First-principles data

Compound, Case, Method, Remark, Result
Fe replacing Ga near the interface of an amorphous Al₂O₃ layer on amorphous InGa₃Zn₂O₈, "d = 0.4 Å from interface 1 into a-InGa₃Zn₂O₈, local coordination 4 × O", r²SCAN, one site in one model; the glass itself may hold the carrier; includes a wider rearrangement of the stack; not converged with the cell's size; an unsure charge correction, Fermi level above the amorphous InGa₃Zn₂O₈ VBM at which charge states +3 and +2 have equal formation energy 0.35 eV; Fermi level above the amorphous InGa₃Zn₂O₈ VBM at which charge states +2 and +1 have equal formation energy 0.82 eV; Fermi level above the amorphous InGa₃Zn₂O₈ VBM at which charge states +1 and 0 have equal formation energy 1.31 eV
Mg replacing Ga near the interface of an amorphous HfO₂ layer on amorphous InGa₃Zn₂O₈, "d = 0.5 Å from interface 2 into a-InGa₃Zn₂O₈, local coordination 4 × O", HSE06, one site in one model; a metastable level; involves a charge at which the stack's own anions bond to each other; this method missed its lab check, "Fermi level above the amorphous InGa₃Zn₂O₈ VBM at which charge states +1 and 0 have equal formation energy 1.83 eV; Ec − E(+1/0), amorphous InGa₃Zn₂O₈ 1.03 eV; Fermi level above the amorphous HfO₂ VBM at which charge states +1 and 0 have equal formation energy 1.75 eV; Ec − E(+1/0), amorphous HfO₂ 3.80 eV"